First-principles data

Within HSE06 hybrid DFT, a tantalum-for-gallium substitution (Ta_Ga) in GaAs (charge +1, spin 1/2, about D2d symmetry, nucleus: As with 4 Ga at 2.45 to 2.46 Å, 4.7 Å from the atom with the most spin, mean of 8 alike) is found to have a quadrupole coupling constant e²qQ/h of ⁷⁵As of 6.91 MHz, an asymmetry parameter of the electric-field-gradient (EFG) tensor of 0.69 and a N↑ − N↓ in the atom's Voronoi cell of 0.001 electrons.